Calculated properties

At the harmonic transition-state theory on r²SCAN+rVV10//rev-vdW-DF2 level, the surface reaction (CH3)2NNH2_ads → CH3N(CH2)NH2_ads + H_ads on single-crystal Mo(110) (remark: the same calculation in rev-vdW-DF2 missed its lab check on barriers) shows a log10(k1/s⁻¹), forward step, T = 200 °C of 8.5, a log10(k1/s⁻¹), forward step, T = 300 °C of 9.3, a log10(k1/s⁻¹), forward step, T = 400 °C of 9.8, a log10 of the reverse rate coefficient in s⁻¹ per surface site at 300 °C, for unit coverages of the reacting species of 0.4 and a common logarithm of the reaction probability per molecule striking the surface from the gas at 300 °C of 0.0.
At the harmonic transition-state theory on optB88-vdW//rev-vdW-DF2 level, the reaction CN* → C* + N* on Al/Ni-terminated NiAl(110) precovered with 10.7 O per nm² (0.94 nm² cell) (remark: the same calculation in rev-vdW-DF2 missed its lab check on clean surfaces' barriers; the surface itself rearranges) shows a log10(k1/s⁻¹), forward step, T = 200 °C of -6.7, a log10(k1/s⁻¹), forward step, T = 300 °C of -3.4, a log10(k1/s⁻¹), forward step, T = 400 °C of -1.0 and a log10 of the reverse rate coefficient in s⁻¹ per surface site at 300 °C, for unit coverages of the reacting species of -4.6.
At the harmonic transition-state theory on optB88-vdW//rev-vdW-DF2 level, the adsorbate reaction HI* + F* ⟶ HF* + I* on the (0001) surface of ruthenium (remark: the same calculation in rev-vdW-DF2 missed its lab check on barriers; a lower minimum lies just before the saddle) shows a log10 of the forward rate constant in site⁻¹ s⁻¹ at 200 °C and unit coverages of 13.0, a log10 of the forward rate constant in site⁻¹ s⁻¹ at 300 °C and unit coverages of 13.1 and a log10 of the forward rate constant in site⁻¹ s⁻¹ at 400 °C and unit coverages of 13.1.
According to harmonic transition-state theory on optB88-vdW//rev-vdW-DF2, the reaction CH3CHCHC* → CH2CHCHC* + H* on Rh(211) (remark: the same calculation in rev-vdW-DF2 missed its lab check on barriers) has a log10(k1/s⁻¹), forward step, T = 200 °C of 9.4, a log10(k1/s⁻¹), forward step, T = 300 °C of 9.9, a log10(k1/s⁻¹), forward step, T = 400 °C of 10.3 and a log10 of the reverse rate coefficient in s⁻¹ per surface site at 300 °C, for unit coverages of the reacting species of 6.2.
According to harmonic transition-state theory on RPBE//rev-vdW-DF2, CH3CH2CH2(ads) → CH3CH2CH(ads) + H(ads) on Si-terminated Mo3Si(110) has a log10(k1/s⁻¹), forward step, T = 200 °C of 4.1, a log10(k1/s⁻¹), forward step, T = 300 °C of 5.7, a log10(k1/s⁻¹), forward step, T = 400 °C of 6.8 and a log10 of the reverse rate coefficient in s⁻¹ per surface site at 300 °C, for unit coverages of the reacting species of 11.7.
At the harmonic transition-state theory on optB88-vdW//rev-vdW-DF2 level, the reaction CH2OH* → CH2* + OH* on Al-terminated Al3Ti(110) (remark: the same calculation in rev-vdW-DF2 missed its lab check on barriers) shows a log10(k1/s⁻¹), forward step, T = 200 °C of 7.3, a log10(k1/s⁻¹), forward step, T = 300 °C of 8.3, a log10(k1/s⁻¹), forward step, T = 400 °C of 8.9 and a log10 of the reverse rate coefficient in s⁻¹ per surface site at 300 °C, for unit coverages of the reacting species of -5.7.
At the harmonic transition-state theory on optB88-vdW//rev-vdW-DF2 level, SiH2F* dissociation into SiHF* and H* on the Si-terminated C49-TiSi2(021) surface (a < c < b) (remark: the same calculation in rev-vdW-DF2 missed its lab check on barriers; the surface itself rearranges) shows a log10(k1/s⁻¹), forward step, T = 200 °C of 7.9, a log10(k1/s⁻¹), forward step, T = 300 °C of 8.7, a log10(k1/s⁻¹), forward step, T = 400 °C of 9.3 and a log10 of the reverse rate coefficient in s⁻¹ per surface site at 300 °C, for unit coverages of the reacting species of 7.7.
According to harmonic transition-state theory on r²SCAN+rVV10//rev-vdW-DF2, NH3* dissociation to NH2* + H* on NH/Ir(111) with 7.8 NH species/nm² (1.03 nm² cell) (remark: the same calculation in rev-vdW-DF2 missed its lab check on clean surfaces' barriers) has a log10(k1/s⁻¹), forward step, T = 200 °C of 1.4, a log10(k1/s⁻¹), forward step, T = 300 °C of 3.3, a log10(k1/s⁻¹), forward step, T = 400 °C of 4.7, a log10 of the reverse rate coefficient in s⁻¹ per surface site at 300 °C, for unit coverages of the reacting species of 4.5 and a log10 of the reactive sticking coefficient at 300 °C, neglecting site blocking by the layer of -5.7.
At the harmonic transition-state theory on RPBE//rev-vdW-DF2 level, the reaction N(CH3)2* → CH3NCH2* + H* on N-terminated ε-TaN(10-11) shows a log10(k1/s⁻¹), forward step, T = 200 °C of 2.4, a log10(k1/s⁻¹), forward step, T = 300 °C of 4.2, a log10(k1/s⁻¹), forward step, T = 400 °C of 5.4 and a log10 of the reverse rate coefficient in s⁻¹ per surface site at 300 °C, for unit coverages of the reacting species of -2.8.
According to harmonic transition-state theory on rev-vdW-DF2, the reaction SiF4* → SiF3* + F* on Si/Ti-terminated Ti5Si3(0001) (remark: this method missed its lab check on barriers; the program warned about an electronic state; the barrier may be too low, as DFT didn't follow the whole path) has a log10(k1/s⁻¹), forward step, T = 200 °C of 12.0, a log10(k1/s⁻¹), forward step, T = 300 °C of 12.1, a log10(k1/s⁻¹), forward step, T = 400 °C of 12.3, a log10 of the reverse rate coefficient in s⁻¹ per surface site at 300 °C, for unit coverages of the reacting species of -1.2 and a common logarithm of the reaction probability per molecule striking the surface from the gas at 300 °C of 0.0.
According to harmonic transition-state theory on r²SCAN+rVV10//rev-vdW-DF2, the reaction MoH2* → MoH* + H* on Si-terminated hexagonal MoSi2(10-11) (remark: the same calculation in rev-vdW-DF2 missed its lab check on barriers; the surface itself rearranges; an adsorbed atom has sunk below the surface; the barrier may be far too high, as the path may not begin at the reactant's lowest pose) has a log10(k1/s⁻¹), forward step, T = 200 °C of 8.4, a log10(k1/s⁻¹), forward step, T = 300 °C of 9.3 and a log10(k1/s⁻¹), forward step, T = 400 °C of 9.9.
According to harmonic transition-state theory on optB88-vdW//rev-vdW-DF2, the dissociation of adsorbed C2H5 into adsorbed CH3CH and adsorbed H on the Ru/Si-terminated (110) surface of CsCl-type RuSi (remark: the same calculation in rev-vdW-DF2 missed its lab check on barriers) has a log10(k1/s⁻¹), forward step, T = 200 °C of 3.7, a log10(k1/s⁻¹), forward step, T = 300 °C of 5.2, a log10(k1/s⁻¹), forward step, T = 400 °C of 6.2 and a log10 of the reverse rate coefficient in s⁻¹ per surface site at 300 °C, for unit coverages of the reacting species of 9.6.
According to harmonic transition-state theory on rev-vdW-DF2, Si transfer from adsorbed SiCH2CHCH2 to the Co/Si-terminated CoSi(100) surface to give CH2CHCH2* and Si* (remark: this method missed its lab check on barriers) has a log10(k1/s⁻¹), forward step, T = 200 °C of 3.8, a log10(k1/s⁻¹), forward step, T = 300 °C of 5.3, a log10(k1/s⁻¹), forward step, T = 400 °C of 6.3 and a log10 of the reverse rate coefficient in s⁻¹ per surface site at 300 °C, for unit coverages of the reacting species of 5.4.
According to harmonic transition-state theory on r²SCAN+rVV10//rev-vdW-DF2, the reaction WCl* + H* → W* + HCl* on W(110) (remark: the same calculation in rev-vdW-DF2 missed its lab check on barriers; only an estimate, as no saddle converged) has a log10 of the forward rate constant in site⁻¹ s⁻¹ at 200 °C and unit coverages of -13.8, a log10 of the forward rate constant in site⁻¹ s⁻¹ at 300 °C and unit coverages of -8.8, a log10 of the forward rate constant in site⁻¹ s⁻¹ at 400 °C and unit coverages of -5.2 and a log10 of the reverse rate coefficient in s⁻¹ per surface site at 300 °C, for unit coverages of the reacting species of 13.1.
According to harmonic transition-state theory on r²SCAN+rVV10//rev-vdW-DF2, the CoH(PF2)(PF3)* fragmentation step giving CoH(PF2)* + PF3* on a CoAl(110) slab with an Al/Co mixed termination (remark: the same calculation in rev-vdW-DF2 missed its lab check on barriers; an earlier saddle may be higher; the slab's lower magnetic state isn't used) has a log10(k1/s⁻¹), forward step, T = 200 °C of 4.9, a log10(k1/s⁻¹), forward step, T = 300 °C of 6.2 and a log10(k1/s⁻¹), forward step, T = 400 °C of 7.2.
According to harmonic transition-state theory on r²SCAN+rVV10//rev-vdW-DF2, the dissociation of adsorbed MoO2N into adsorbed MoO2 and N on Mo/N-terminated β-Mo2N(001) (remark: the same calculation in rev-vdW-DF2 missed its lab check on barriers) has a log10(k1/s⁻¹), forward step, T = 200 °C of 3.6, a log10(k1/s⁻¹), forward step, T = 300 °C of 5.3, a log10(k1/s⁻¹), forward step, T = 400 °C of 6.4 and a log10 of the reverse rate coefficient in s⁻¹ per surface site at 300 °C, for unit coverages of the reacting species of 1.5.